Q: What does DD-PBE0 on HSE06 geometries give for a substitutional Sn dopant paired with a substitutional N dopant in diamond cubic Si (charge 0, spin 1/2, about C3v symmetry, nucleus: Si with 4 Si at 2.35 to 2.36 Å, 7.78 Å from the atom with the most spin, mean of 3 alike)?
A: The integrated spin magnetization in the atom's Voronoi volume is 0.007 electrons.

Q: What does HSE give for substitutional Co on the Hf site in monoclinic HfO2 (charge 0, spin 5/2, about C1 symmetry, nucleus: Co with 6 O at 1.85 to 2.14 Å, part of the defect and with the most spin) (remark: a lower, rearranged state exists)?
A: The integrated spin magnetization in the atom's Voronoi volume is 3.203 electrons, the PAW-sphere s spin population of the atom is 0.001 electrons, the p contribution to the site's PAW-sphere spin magnetisation is 0.008 electrons and the d-projected spin magnetization within the atom's PAW sphere is 3.161 electrons.

Task: estimate the DD-PBE0 on HSE06 geometries result for a N vacancy in beta-Si3N4 (charge -2, spin 1/2, on the N site with 3 Si at a mean 1.74 Å, about Cs symmetry, nucleus: Si with 4 N at 1.71 to 1.75 Å, 5.19 Å from the atom with the most spin, mean of 2 alike).
Answer: integrated spin magnetization in the atom's Voronoi volume 0.015 electrons

Task: estimate the DD-PBE0 on HSE06 geometries result for O at an interstitial site paired with O at an interstitial site in 4H-SiC (4H polytype, charge +1, spin 1/2, about Cs symmetry, nucleus: Si with 1 O at 1.71 Å and 3 C at 1.84 to 1.86 Å, 2.53 Å from the atom with the most spin) (remark: this charge is never the stable one).
Answer: integrated spin magnetization in the atom's Voronoi volume 0.007 electrons

Task: estimate the DD-PBE0 on HSE06 geometries result for substitutional Tc on the Si site in alpha-quartz SiO2 (No. 154) (charge +2, spin 1/2, about C2 symmetry, nucleus: Si with 4 O at 1.58 to 1.74 Å, 3.28 Å from the atom with the most spin, mean of 2 alike).
Answer: integrated spin magnetization in the atom's Voronoi volume 0.002 electrons